Computed values

| formula | case | theory | remark | result |
|---|---|---|---|---|
| defect complex of N_O and F near the interface of amorphous Al₂O₃ on amorphous InGaZnO₄ | 0.2 Å into the a-InGaZnO₄ from interface 1 | DFT-r2SCAN | one site in one model; the glass itself may hold the carrier; includes a wider rearrangement of the stack; its depth differs with its charge; the same calculation in HSE06 missed its lab check | E(+4/-1) − EV, with EV of amorphous InGaZnO₄ 1.49 eV; E(+4/-2) − EV, with EV of amorphous InGaZnO₄ 1.50 eV |
| pristine Ru(0001) | surface Ru atom (bonded to 9 Ru, and to Hf of the adsorbate; 0.1 Å below the adsorbate-free surface's top heavy atom) beside intact adsorbed Hf(OEt)4, surface concentration Γ = 0.63 nm⁻² | r²SCAN+rVV10 | - | smallest bonded Ru–Ru distance 2.54 Å; upper end of the Ru–Ru bond-length range 2.88 Å; d(Ru–Hf_ads) 2.61 Å |
| Re_i (intralayer) in free-standing monolayer 2H-MoS₂ | - | DFT-HSE06 | the same atoms are lower as another defect; such sites, shapes and spins missed their lab check | total spin moment, charge state +1 0.0 Bohr magnetons; minimum Re–Mo distance for defect charge +1 2.19 Å; Bader net charge on rhenium in charge state +1 0.75 e; total spin moment, charge state 0 1 Bohr magnetons; minimum Re–S distance for defect charge 0 2.23 Å; Bader net charge on rhenium in charge state 0 0.70 e |
| amorphous In-Ga mixed oxide with a molar In-to-Ga ratio of 1:5 | 12 non-hydroxyl O atoms (those within 4 Å of the defect) at interstitial H (charge +1; as a hydroxyl; nearest metals Ga at 2.3 Å, Ga at 2.5 Å, Ga at 2.7 Å, In at 2.9 Å and In at 3.1 Å) | DFT-r2SCAN | not checked against measurements; a learned potential made the glass; without the cell's charged background, about 0.2 eV higher per unit of positive charge | average initial-state O 1s BE shift vs. the same atoms in the defect-free cell 0.24 eV |